Simulation summary

We ran r2SCAN+rVV10 on HF-dosed SiO₂ (101) surface (α-cristobalite, initially 4.9 ≡Si-OH per nm², all single silanols) after adsorption of 3.7 HF per nm² (surface unit cell of 1.63 nm²) and found that its change in vacuum level on surface modification, aligned to the potential in the slab interior is 0.56 eV.
We ran r2SCAN+rVV10 on Si(111), with one H on each top Si atom, after replacing 5.2 H per nm² by F (1.15 nm² cell) (remark: this method missed its lab check on level shifts) and found that its change in vacuum level on surface modification, aligned to the potential in the slab interior is 1.25 eV.
We ran HSE06//r2SCAN+rVV10 on HF-exposed a-HfO₂ (initially 6.7 OH/nm²), HF uptake 3.3 nm⁻² (surface unit cell of 1.20 nm²) (remark: a rebuilt layer, which a real surface needn't reach; one patch of a glass that a learned potential made) and found that its change in vacuum level on surface modification, aligned to the potential in the slab interior is 0.49 eV.
We ran rev-vdW-DF2//r2SCAN+rVV10 on hydroxylated bixbyite In₂O₃(111), with 3.4 bridging OH per nm², after replacing 2.3 OH per nm² by F (surface unit cell of 1.78 nm²) and found that its change in vacuum level on surface modification, aligned to the potential in the slab interior is 1.01 eV.